1. Cs2MgI4 [I4/mmm], (100) surface, 5.8 Å film: DFT-PBEsol EA 2.33 eV
2. SnCsF2Br [Cm, no. 8]: HSE12s calculated electronic band gap 3.77 eV
3. PdTiSi [Pnma, no. 62]: HISS+SOC calculated electronic band gap 0.00 eV
4. LaAgSb [P63/mmc], Si substituting for Sb, 1 in 12: GAM (remark: doubtful: it relaxed to a cell whose proportions differ from the given one's by over 8%) calculated energy gap between occupied and unoccupied states 0.000 eV
5. Sc3SiTe2(010) surface [C2/m, no. 12], film 6.0 angstroms in thickness: hybrid DFT (HSE06) calculated electronic band gap 0.00 eV
6. Al10Ge2O19 [Cmc2_1, no. 36]: r2SCAN+D3(BJ) calculated largest spacing between adjacent energy levels near the Fermi level 3.115 eV, calculated energy gap between occupied and unoccupied states 3.115 eV
7. Pd2Nb3 [I4/mmm, no. 139]: SevenNet-l3i5 (machine-learned potential) lowest ω_opt(Γ) (< 0 if imaginary) 70.44 cm-1
8. BiZnAg [C2/m, no. 12], substitutional antimony on the zinc site (Sb_{Zn}), 1 of 8 replaced: AM05 (remark: doubtful: it includes the strain energy of another functional's geometry) energy of substitution 0.65 eV